Computed values

According to PBEsol (partly with r2SCAN force constants) + T-matrix and Boltzmann transport, O-site As (AsO) in sapphire (Al2O3) (neutral, 1 unpaired electron, 1e20 defects/cm³) (remark: the same calculation in r2SCAN missed its lab check; leaves out scattering by the defect's spin or reorientation) has a mean phonon-defect scattering rate τ⁻¹ at 2 THz from the mass perturbation VM alone of 0.45 ns⁻¹, a mean phonon-defect scattering rate τ⁻¹ at 3 THz from the mass perturbation VM alone of 3.2 ns⁻¹, a mean phonon-defect scattering rate τ⁻¹ at 4 THz from the mass perturbation VM alone of 19 ns⁻¹, a mean phonon-defect scattering rate τ⁻¹ at 6 THz from the mass perturbation VM alone of 120 ns⁻¹, a mean phonon-defect scattering rate τ⁻¹ at 8 THz from the mass perturbation VM alone of 63 ns⁻¹ and a mean phonon-defect scattering rate τ⁻¹ at 12 THz from the mass perturbation VM alone of 31 ns⁻¹. According to r2SCAN + T-matrix and Boltzmann transport, Ga-site Bi (BiGa) in β-Ga2O3 (C2/m) (octahedral Ga site, neutral, 1e20 defects/cm³) (remark: this method missed its lab check) has a mean phonon-defect scattering rate τ⁻¹ at 1.5 THz from the mass perturbation VM alone of 2.8 ns⁻¹, a mean phonon-defect scattering rate τ⁻¹ at 2 THz from the mass perturbation VM alone of 18 ns⁻¹, a mean phonon-defect scattering rate τ⁻¹ at 3 THz from the mass perturbation VM alone of 100 ns⁻¹, a mean phonon-defect scattering rate τ⁻¹ at 4 THz from the mass perturbation VM alone of 53 ns⁻¹ and a mean phonon-defect scattering rate τ⁻¹ at 6 THz from the mass perturbation VM alone of 29 ns⁻¹. At the r2SCAN + T-matrix and Boltzmann transport level, Zn-site P (PZn) in GaInZnO4 (R3m) (ordered model, charge +3, no free-carrier scattering, 1e20 defects/cm³) (remark: this method missed its lab check on dopants that give free carriers; the real, disordered material conducts heat much less well) shows a mean phonon-defect scattering rate τ⁻¹ at 1.5 THz from the mass perturbation VM alone of 0.14 ns⁻¹. At the r2SCAN + T-matrix and Boltzmann transport level, Ru on Si's site in 4H-SiC (P63mc) (4H polytype, hexagonal (h) Si site, charge +1, 1 unpaired electron, no free-carrier scattering, 1e20 defects/cm³) (remark: this method missed its lab check on dopants that give free carriers; leaves out scattering by the defect's spin or reorientation; rough, as its electronic state depends on the k-points; sensitive to a small gap between the defect's levels) shows a mean phonon-defect scattering rate τ⁻¹ at 2 THz from the mass perturbation VM alone of 0.59 ns⁻¹, a mean phonon-defect scattering rate τ⁻¹ at 3 THz from the mass perturbation VM alone of 4.2 ns⁻¹, a mean phonon-defect scattering rate τ⁻¹ at 4 THz from the mass perturbation VM alone of 24 ns⁻¹, a mean phonon-defect scattering rate τ⁻¹ at 6 THz from the mass perturbation VM alone of 360 ns⁻¹, a mean phonon-defect scattering rate τ⁻¹ at 8 THz from the mass perturbation VM alone of 90 ns⁻¹ and a mean phonon-defect scattering rate τ⁻¹ at 12 THz from the mass perturbation VM alone of 63 ns⁻¹. According to PBEsol (partly with r2SCAN force constants) + T-matrix and Boltzmann transport, Zn-site Ce (CeZn) in ZnO (charge +2, no free-carrier scattering, 1e20 defects/cm³) (remark: the same calculation in r2SCAN missed its lab check on dopants that give free carriers; the longest shear waves are probably too slow) has a mean phonon-defect scattering rate τ⁻¹ at 0.5 THz from the mass perturbation VM alone of 0.017 ns⁻¹ and a mean phonon-defect scattering rate τ⁻¹ at 1 THz from the mass perturbation VM alone of 0.32 ns⁻¹.